Simulation summary

compound & system & method & remark & energy barrier for the surface reaction from the adsorbed initial state [eV] \\
\hline
loss of one O atom from adsorbed CO$_{2}$ to the Ru(0001) surface, leaving CO* and O*, at an oxygen precoverage of 5.9 atoms per nm² & in-plane cell area 1.02 nm² & RPBE//rev-vdW-DF2 & the barrier may be too high, as the path starts above the reactants' lowest state; the reactant is unbound in this method, so this means little & 1.18 \\